[r2SCAN meta-GGA] Mg2InGaO5 in P6_3mc, No. 186: volumetric mass density = 4.95 g/cm3, ΔE vs. competing phases = 57 meV per atom, energy of cohesion = 4.92 eV/atom
[optB86b-vdW] NaMgSb in R-3m, No. 166: volumetric mass density = 3.30 g/cm3
[r2SCAN+rVV10] layered double perovskite Cs4Bi2MnCl12: volumetric mass density = 4.03 g/cm3, ΔE vs. competing phases = -2 meV per atom, energy of cohesion = 3.30 eV/atom
[r2SCAN meta-GGA] MnCoPtAl in P4/nmm: volumetric mass density = 10.68 g/cm3, ΔE vs. competing phases = 26 meV per atom, energy of cohesion = 4.99 eV/atom, DOS at the Fermi level = 0.23 per eV per atom